Calculated properties

[PBEsol+D3(BJ)] LaSO (110) (Cmce), 10.7 Å thin film: ionization potential = 3.53 eV
[HISS] Cu₂CdSiS₂Se₂ (110) (Fmm2), 8.3 Å thin film: ionization potential = 6.53 eV
[SCAN+rVV10] Pb₃SeTe₂ (100) (P4/nmm), 11.3 Å thin film: ionization potential = 4.86 eV
[DFT (PBEsol)] ordered BeHg₀.₅Zn₀.₅Se₂ (010) (Cm), 7.7 Å thin film: ionization potential = 5.79 eV
[r2SCAN meta-GGA] ordered In₀.₂₅Al₀.₇₅As₀.₇₅Sb₀.₂₅ (112̄0) (R3m), 6.3 Å thin film: ionization potential = 5.35 eV
[r2SCAN+rVV10] Na₂SrCoO₄ (100) (I4̄), 14.2 Å thin film: ionization potential = 5.09 eV
[HISS] ZnTe (R3̄m), 2D sheet, 2-layer slab: ionization potential = 5.83 eV; vs measured: ZnTe (F-43m): ionisation energy 5.79 eV
[r2SCAN meta-GGA] BaCaSn (001) (Pnma), 14.3 Å thin film: ionization potential = 2.42 eV
[HISS] YScIn2N4 (P21/m), (010) surface, 8.3 Å film: ionization potential = 4.59 eV
[DFT-LDA] TiCl₂ (R3m), 2D sheet, 3-layer slab: ionization potential = 4.47 eV
[DFT (PBEsol)] AuGaTe3 (P-1), (010) surface, 12.8 Å film: ionization potential = 4.61 eV
[mBEEF] Ba₂SrSeO₆ (110) (Fm3̄m), 5.9 Å thin film: ionization potential = 4.45 eV
[GAM] Sc2S3 (Fddd), (100) surface, 3.7 Å film: ionization potential = 6.07 eV
[HSE06 hybrid DFT] ordered Mg₀.₅Cd₀.₂₅Zn₀.₂₅Se (112̄0) (P3m1), 6.3 Å thin film: ionization potential = 6.47 eV
[r2SCAN meta-GGA] AlP (001) (P4₂/mnm), 3.9 Å thin film: ionization potential = 6.18 eV
[r2SCAN meta-GGA] In₂AlTe₄ (101) (I4̄2m), 11.3 Å thin film: ionization potential = 5.00 eV
[HSE06 hybrid DFT] Cs₂AgAuCl₆ (100) (I4/mmm), 3.6 Å thin film: ionization potential = 7.07 eV
[revTPSS] CsTlO₂ (112̄0) (R3̄m), 3.5 Å thin film: ionization potential = 4.04 eV
[r2SCAN meta-GGA] MgHg2Te3 (Cmc21), (100) surface, 20.6 Å film: ionization potential = 5.49 eV
[r2SCAN+D4] AgHg2BSe4 (I-4), (100) surface, 14.4 Å film: ionization potential = 5.66 eV
[optB88-vdW] SrYAuSe₃ (010) (P2₁/m), 4.1 Å thin film: ionization potential = 5.38 eV
[HISS] InGaNSb (100) (Pmn2₁), 9.6 Å thin film (remark: doubtful: this k-mesh is coarse for a metal): ionization potential = 5.24 eV
[r2SCAN+D3(BJ)-ATM] Cd2HgSe2Te (Cm), (010) surface, 11.0 Å film: ionization potential = 5.62 eV
[DFT-LDA] Rb₂NiSb₂, (100)-cut slab, thickness ≈ 7 Å, indices referred to the ordered cell: ionization potential = 2.60 eV